DFT results

1. 4H-silicon carbide, Si–O defect pair ($\mathrm{Si_{C}}$–$\mathrm{O_{i}}$), energetically preferred configuration in each charge state: DFT (r2SCAN) (remark: its two charges lie on unlike sites or axes; not checked against measurements) transition level ε(2+/0) measured from the VBM 0.93 eV, pressure coefficient of the (+2/0) charge transition level with respect to the valence band edge 17 meV/GPa, pressure coefficient of the energy separation from the (+2/0) level up to the CBM -15 meV/GPa
2. β-phase Si$_3$N$_4$ (0001) surface with areal densities of 6.0 NH$_2$/nm² and 6.0 NH/nm², band of the symmetric B-H stretch of BH2 bonded to B and N (2 modes per cell) at the reacting site after the step N-H* + B2H6 → N-B2H5* + H2, lateral cell size 1.5 nm²: rev-vdW-DF2 (remark: not checked against measurements; the product may have lower forms) integrated IR absorption intensity per cell, polarised along the surface normal 17 km/mol
3. SiO$_2$/4H-SiC stack with (0001) and (000-1) interfaces, O atom (bonded to 3 Si at 1.82 to 1.90 Å; 2.6 Å from the defect's centre; 0.4 Å into the 4H-SiC from the interface at the C face (000-1) of 4H-SiC) at a Si vacancy (charge +2; 1.4 Å into the 4H-SiC from the interface at the C face (000-1) of 4H-SiC) in a stack: hybrid DFT (HSE06) (remark: one small model of the interface; atoms move off their sites) q$_{IAO}$(O) in the ground state -0.80 e
4. reaction ZrCp2Cl* → ZrCpCl* + (Cp)* on Si-terminated ZrSi2(021) (axes c < a < b): harmonic transition-state theory on r2SCAN+rVV10//rev-vdW-DF2 (remark: the same calculation in rev-vdW-DF2 missed its lab check on barriers; DFT didn't follow the whole path) lg(k$_{fwd}$/s⁻¹) at 200 °C 1.8, lg(k$_{fwd}$/s⁻¹) at 300 °C 3.9, lg(k$_{fwd}$/s⁻¹) at 400 °C 5.3, lg(k$_{rev}$/s⁻¹) at 300 °C, site-normalised, unit coverages -1.2
5. amorphous oxide of In and Zn in the atomic ratio 1:2, Zn atom (bonded to 4 O; 3.98 Å from the defect) at an O vacancy holding one H (charge -1; as H on metal; the missing O was bonded to 3 Zn; nearest metals Zn at 1.7 Å, Zn at 1.7 Å, Zn at 2.8 Å, Zn at 3.1 Å and In at 3.1 Å): HSE06 on r2SCAN geometries (remark: such values missed their lab check; a learned potential made the glass; it may ionize in a larger cell; metals trap two of the electrons, and in HSE06 such forms are almost never as stable as charge +1; includes a lasting rearrangement of the glass) ⁶⁷Zn quadrupolar coupling constant C_Q 17.4 MHz
6. molybdenum disulphide (MoS$_2$), S PKA, 2H, bonded to 3 Mo, 150-atom periodic cell, 0 K, lattice optimised with r2SCAN+rVV10, four-index PKA direction [-1 0.04 0.96 0.42], 4° from the closest bond, path 0.2 Å from the Mo atom lying 2.4 Å ahead, E$_R$ = 24.8 eV (single run): r2SCAN molecular dynamics primary knock-on atom (PKA) kinetic energy E$_k$ at a simulation time of 39.93 fs 6.35 eV, primary knock-on atom (PKA) kinetic energy E$_k$ at a simulation time of 58.81 fs 3.19 eV, primary knock-on atom (PKA) kinetic energy E$_k$ at a simulation time of 87.36 fs 0.90 eV, primary knock-on atom (PKA) kinetic energy E$_k$ at a simulation time of 132.12 fs 0.80 eV, primary knock-on atom (PKA) kinetic energy E$_k$ at a simulation time of 196.41 fs 0.62 eV, primary knock-on atom (PKA) kinetic energy E$_k$ at a simulation time of 298.23 fs 0.00 eV
7. reaction cyclo[CH2CH2CH2CHCHCH]* → chd* + H* on Si-terminated hexagonal MoSi2(10-11), chd: 1,3-cyclohexadiene: harmonic transition-state theory on rev-vdW-DF2 (remark: this method missed its lab check on barriers) lg(k$_{fwd}$/s⁻¹) at 200 °C 4.1, lg(k$_{fwd}$/s⁻¹) at 300 °C 5.5, lg(k$_{fwd}$/s⁻¹) at 400 °C 6.4, lg(k$_{rev}$/s⁻¹) at 300 °C, site-normalised, unit coverages 3.6
8. HZO (HfZrO$_4$) [Pc], Sc–Si defect pair ($\mathrm{Sc_{Hf}}$–$\mathrm{Si_{Hf}}$), polar orthorhombic phase, Hf and Zr in alternate (001) planes, charge -1, atom: Si with 4 O at 1.65 to 1.69 Å, part of the defect: PBEsol ΔSCF on r2SCAN geometries (remark: such values missed their lab check; the frozen core may make Si's shifts 10 to 20% too large) Si 2p BE shift referenced to the silicon-on-hafnium defect with charge 0 -0.25 eV
9. Bi-doped Si$_3$Ge (P-4m2, 1.56% of Ge sites substituted, 1.9×10²⁰ cm⁻³), ordered alloy phase, periodic dopants in the neutral charge state, undoped r2SCAN lattice vectors, spin-orbit effects omitted: LAK on r2SCAN geometries (remark: the same calculation in HSE06 missed its lab check) optical effective mass of the undoped host in the rigid-band approximation at the same electron concentration 0.443 m₀, unscreened plasma frequency ħω_p (rigid-band model of the undoped host, same electron density) 0.766 eV
10. wurtzite AlN [P63mc], Ga on Al's site next to Hf on Al's site, charge 0, spin 1/2, about C1 symmetry, nucleus: Hf with 5 N at 2.02 to 2.94 Å, part of the defect and with the most spin: hybrid DFT (HSE06) (remark: hardly checked against measurements for such a metal; the orbital term is left out, and may be large; the isotropic part lacks core polarization) ¹⁷⁷Hf principal hyperfine coupling constant (smallest in magnitude) 101 MHz, hafnium-177 hyperfine interaction tensor eigenvalue with the middle absolute value 103 MHz, ¹⁷⁷Hf A-tensor eigenvalue of largest magnitude 178 MHz
11. orthorhombic MgZnO$_2$ [Pmc2$_1$], Ce-for-Mg substitution, alloy with ordered site occupancies: DFT (r2SCAN) nearest-neighbor Ce-O distance (charge state +2) 2.14 Å, displacement of Ce from the lattice site in charge state +2 0.13 Å, nearest-neighbor Ce-O distance (charge state +1) 2.22 Å, displacement of Ce from the lattice site in charge state +1 0.07 Å
12. a shorted capacitor of wurtzite Al0.86B0.14N (0001) between W(111) electrodes, 8 cation planes thick, ordered alloy with zigzag chains of the rarer cation, bcc W strained to fit the film, abrupt single-domain model: r2SCAN+rVV10 (remark: this method missed its lab check; includes any change in the interface's bonding) Φ$_n$(P away from electrode) − Φ$_n$(P toward electrode) 0.74 eV, effective screening length λ 0.024 Å
13. orthorhombic platinum silicide (PtSi) [Pnma], freestanding NW (wire axis ∥ [001], D = 0.95 nm), wire stoichiometry Pt$_{14}$Si$_{14}$, 28 atoms in the 1D unit cell, temperature 300 K, axial current flow: PBEsol + non-self-consistent spin-orbit coupling on rescaled r2SCAN geometries (remark: not checked against measurements; partly reconstructed from the ideal cut) ballistic conductance at -0.2 eV relative to the Fermi level 1.35 G₀, ballistic conductance at -0.1 eV relative to the Fermi level 1.22 G₀, ballistic conductance at +0.1 eV relative to the Fermi level 2.04 G₀, ballistic conductance at +0.2 eV relative to the Fermi level 1.85 G₀
14. the aqueous oxidation of the Si-Si bond of SiH(OH)-Si on an edge of a ten-atom cage cut from silicon and capped with H, as on a (100) face (a cluster model of silicon) by H2SO5, 3 further explicit waters, etchant at 1 mol/L, its parts already together, multistep oxidation: LC-ωPBE-D3(BJ)/SMD//B3LYP-D4 (remark: this method missed its lab check) ΔG‡(25 °C, largest rise from reactants or any earlier minimum) 116.2 kJ mol⁻¹, log10 k (Eyring, per bond, k in s⁻¹, 25 °C, 1 M preassociated etchant) -7.6
15. the reaction AlH3(N(CH3)3)* → AlH3* + N(CH3)3* on Al-terminated θ-CuAl2(001) precovered with 2.2 hfac per nm², 1.83 nm² cell, hfac: hexafluoroacetylacetonate: harmonic transition-state theory on r2SCAN+rVV10//rev-vdW-DF2 (remark: the same calculation in rev-vdW-DF2 missed its lab check on clean surfaces' barriers; the layer has a lower arrangement that the search missed; the surface itself rearranges; counts from the reactant's rearranged layer; the search may have missed a lower arrangement of the layer; no saddle, and the path may rise further; may be too fast, as any rise to the separated fragments isn't counted) log10 of the unblocked reaction probability per gas-surface encounter at 300 °C (no blocking by the layer) 0.0
16. diamond (carbon), B–O defect pair ($\mathrm{B_{C}}$–$\mathrm{O_{C}}$), charge -2, spin 1/2, about C1 symmetry, nucleus: O with 1 C at 1.34 Å and 1 B at 1.44 Å, part of the defect, 1.99 Å from the atom with the most spin: hybrid DFT (HSE06) ¹⁷O Fermi contact term -99.5 MHz, A$_{dip}$(¹⁷O) (A∥ = A$_{iso}$ + 2A_dip) -19.7 MHz, electric quadrupole interaction constant eQV_zz/h of O-17 -10.6 MHz, η$_{EFG}$ 0.55, Voronoi atomic spin population ρ 0.122 electrons, net s-electron spin within the atom's projector augmented-wave sphere 0.011 electrons
17. Nb(CH$_3$) adsorbed on the Si-terminated NbSi$_2$(10-12) surface precovered with 9.8 Si atoms/nm², simulation cell of 1.53 nm² in the surface plane: r2SCAN+rVV10//rev-vdW-DF2 (remark: the same calculation in rev-vdW-DF2 missed its lab check on clean surfaces) formation energy referenced to solid Nb and gas-phase CH$_4$ and H$_2$ -0.66 eV, shift in adsorption energy vs. the clean surface (positive if weaker) -0.79 eV
18. non-polar Pbcn phase of HfO$_2$ with 3.12% of the cations replaced by Si and 3.12% by Ti, cell and ions relaxed to zero stress, single Hf$_{30}$SiTiO$_{64}$ SQS cell: HSE06 on r2SCAN+rVV10 geometries (remark: not checked against measurements) total energy difference with respect to the polar Pca2_1 polymorph -26.2 meV per formula unit
19. alpha-Al2O3 [R-3c], Ga on Al's site next to Mg on Al's site, charge +2, spin 3/2, about C1 symmetry, nucleus: Al with 6 O at 1.83 to 2.00 Å, 2.0 Å from the atom with the most spin: r2SCAN on HSE06 geometries (remark: the isotropic part lacks core polarization) isotropic ²⁷Al HFCC -12.5 MHz, b(²⁷Al) = (A$_∥$ − A$_{iso}$)/2 -0.03 MHz
20. monoclinic zirconium dioxide [P2$_1$/c], C–Ta defect pair ($\mathrm{C_{O}}$–$\mathrm{Ta_{Zr}}$), charge 0, spin 1/2, on the O site with 4 Zr at a mean 2.21 Å, about C1 symmetry, nucleus: Ta with 6 O at 1.95 to 2.28 Å and 1 C at 2.04 Å, part of the defect, 2.04 Å from the atom with the most spin: hybrid DFT (HSE06) (remark: transition-metal guests' couplings missed their lab check; this charge is never the stable one; the isotropic part lacks core polarization; in a test radical the isotropic part was over 25% off the all-electron value) anisotropic hf constant b(¹⁸¹Ta) (defined by A∥ = a + 2b) 3.30 MHz
21. C adatom on Ni-terminated δ-Ni$_2$Si(100) (b < a < c setting) with 13.4 Si nm⁻² preadsorbed, simulation cell of 1.05 nm² in the surface plane: rev-vdW-DF2 q$_{Bader}$(ads) -2.36 e, change in surface work function after adsorption -0.01 eV, top harmonic vibrational frequency of the adsorbed species 752 cm⁻¹
22. amorphous In-Ga-Zn oxide (In:Ga:Zn = 1:2:1), O atom (bonded to 1 In, 1 Ga and 2 Zn; 2.68 Å from the defect) at an O vacancy with one H 3.5 Å away (charge -1; as H on metal; the missing O was bonded to 1 In and 2 Ga; the metals nearest to the vacant site are In at 1.5 Å, Ga at 1.7 Å, In at 2.6 Å, Ga at 2.9 Å and Ga at 3.2 Å): DFT (r2SCAN) (remark: not checked against measurements; a learned potential made the glass; metals trap two of the electrons, and in HSE06 such forms are almost never as stable as charge +1; without the cell's charged background, about 0.2 eV higher per unit of positive charge; with the core hole its sign may differ) initial-state O 1s core-level shift (CLS) from the mean O binding energy in the defect-free film -0.28 eV, initial-state O 1s core-level shift (CLS) from the same atom's binding energy in the pristine structure -0.37 eV
23. vapor-phase conversion of TaH$_2$Br$_3$ and AlH$_3$ into TaH$_3$Br$_2$ and AlH$_2$Br by exchange of ligands: transition-state theory with Eckart tunneling on ωB97M-V//ωB97X-D3(BJ) (remark: not checked against measurements; in ωB97M-V at 300 °C it's limited by collisions, so only an upper bound; overstated, as the saddle lies below the reactants; the pair may be trapped as a complex) log10 of the fraction of collisions leading to reaction at 100 °C (high-pressure limit) 0.0, log10 of the fraction of collisions leading to reaction at 200 °C (high-pressure limit) 0.0, log10 of the fraction of collisions leading to reaction at 300 °C (high-pressure limit) 0.0, log10 of the fraction of collisions leading to reaction at 400 °C (high-pressure limit) 0.0
24. borophosphosilicate glass (Si$_{28}$B$_6$P$_4$O$_{75}$, B:P:Si = 3:2:14), reaction B-O + CH3OH → B-OCH3 + H-O of one molecule with one B-O bond, in the reaction product of one representative 1.36 Å bond between the attacked B, bound to 3 O, and the leaving O, bridging 1 B and 1 Si at 139°: r2SCAN+rVV10 (remark: the glass is a bond-switching model) distance of the departing oxygen atom from the attacked boron atom 3.53 Å, B–O_mol distance at the attacked B 1.35 Å, separation between the incoming molecule's O and the transferred H 4.62 Å, leaving O–transferred H separation 0.98 Å
25. rearranged form of fluorinated monoclinic HfO2(-111), with F, then modified (O replaced by 2 F: 4.6 per nm²), recoil ejection of HfF4 from the surface, recoil of 4.253 eV along the outward normal given to the entire HfF$_4$ group with the ligands it shares with neighbours, 2 Hf–F and 2 F–Hf surface bonds, Hf 1.26 Å beneath the top atom, cell area 1.31 nm², 0 K, one trajectory: r2SCAN molecular dynamics (remark: may be off, as the trajectory didn't conserve energy well) spin magnetic moment within the atom-centered spheres of the HfF$_4$ at 32.04 fs into the trajectory 0.00 μ_B, spin magnetic moment within the atom-centered spheres of the HfF$_4$ at 71.04 fs into the trajectory 0.00 μ_B, spin magnetic moment within the atom-centered spheres of the HfF$_4$ at 119.04 fs into the trajectory 0.00 μ_B, spin magnetic moment within the atom-centered spheres of the HfF$_4$ at 185.04 fs into the trajectory 0.00 μ_B, spin magnetic moment within the atom-centered spheres of the HfF$_4$ at 263.04 fs into the trajectory 0.00 μ_B, spin magnetic moment within the atom-centered spheres of the HfF$_4$ at 359.03 fs into the trajectory 0.00 μ_B
26. single-layer WSe$_2$ nanosheet, one impact of a neutral 35 eV Ar atom, normal incidence (polar angle 0°), impact parameter 0.1 Å to the highest atom (Se), 0.10 Å to top Se and 1.81 Å to W 1.7 Å below the top, slab temperature 0 K, at the force maximum on the projectile: r2SCAN+rVV10 on r2SCAN geometries (remark: not checked against measurements; one trajectory, not a mean) E$_{pot}$ − E$_{pot}$(slab at rest, projectile at ∞) 23.42 eV
27. monoclinic gallium(III) oxide, Sr-for-Ga substitution, on Ga bonded to 6 O at 2.00 Å on average, magnetization 2 μB per cell at charge +1 and 1 μB per cell at charge 0, not the lowest-energy form at charge 0: DFT (r2SCAN) (remark: the same atoms are lower as another defect; one charge would lose its carrier to a band; from an extrapolated curve; such barriers missed their lab check, and real ones can be far lower) classical barrier to electron trapping by the defect in charge state +1, from configuration-coordinate curves 2.28 eV, Marcus electron-capture barrier, q = +1 2.32 eV
28. In–P bond oxidation in In(OH)$_2$(H$_2$O)-PH$_2$ (InP cluster model) by aqueous Br$_2$, multistep oxidation in 1 M etchant with 3 extra explicit solvent waters: PBE0-D3(BJ)/SMD//B3LYP-D4 (remark: this method missed its lab check; rough, as its top isn't a saddle; the metal has fewer neighbors than in many solids, so may react far more easily than its film; the metal may hold too few waters; ωB97M-V's barriers on metals are below measured ones) ΔG‡(25 °C, largest rise from reactants or any earlier minimum) 13.9 kJ mol⁻¹, per-bond log10 TST rate (rate in s⁻¹) for 1 M etchant at T = 25 °C 10.4
29. the reaction Ni(CH2CHCH2)2* + O* → Ni(CH2CHCH2)* + CH2CHCH2O* on Ni(111): harmonic transition-state theory on optB88-vdW//rev-vdW-DF2 (remark: the same calculation in rev-vdW-DF2 missed its lab check on barriers; the saddle is only one stage's, and another may be higher; DFT didn't follow the whole path) 200 °C forward rate constant per site at unit coverages, log10(k/s⁻¹) 0.4, 300 °C forward rate constant per site at unit coverages, log10(k/s⁻¹) 2.6, 400 °C forward rate constant per site at unit coverages, log10(k/s⁻¹) 4.2, lg(k$_{rev}$/s⁻¹) at 300 °C, site-normalised, unit coverages 5.8
30. amorphous oxide of In and Zn in the atomic ratio 1:3, Zn atom (bonded to 3 O; to 4 O without the defect; 2.02 Å from the defect) at an O vacancy holding one H (charge -1; as H on metal; the missing O was bonded to 3 In and 1 Zn; nearest metals Zn at 1.8 Å, In at 1.9 Å, Zn at 2.0 Å, In at 2.8 Å and In at 3.7 Å): DFT (r2SCAN) (remark: not checked against measurements; a learned potential made the glass; it may ionize in a larger cell; metals trap two of the electrons, and in HSE06 such forms are almost never as stable as charge +1; includes a lasting rearrangement of the glass; without the cell's charged background, about 0.2 eV higher per unit of positive charge; with the core hole its sign may differ) initial-state Zn 1s core-level shift (CLS) from the mean Zn binding energy in the defect-free film 0.57 eV, initial-state Zn 1s core-level shift (CLS) from the same atom's binding energy in the pristine structure 0.53 eV
31. dissociation of adsorbed CH$_3$CH$_2$I into adsorbed CH$_2$CH$_2$I and H on CO-precovered Ir(111) (7.8 CO per nm²), simulation cell of 1.03 nm² in the surface plane: rev-vdW-DF2 (remark: not checked against measurements; the layer rearranges into a higher form than its reference, and a lower one may exist) energy of reaction with all species adsorbed separately 0.62 eV
32. bare W(110), C atom (bonded to H, 2 C and Ru, and to W of the surface) of intact adsorbed (2,4-dimethylpentadienyl)(ethylcyclopentadienyl)ruthenium, coverage 0.88 per nm²: r2SCAN on r2SCAN+rVV10 geometries (remark: partly dissociated, with a bond stretched by over 18%) net Bader charge of the carbon atom in the ground state -0.35 e, C Bader charge (core-hole state, incl. hole charge) -1.26 e, gain in QTAIM electron population of the adsorbate due to the core hole (exaggerates the charge transfer) 0.75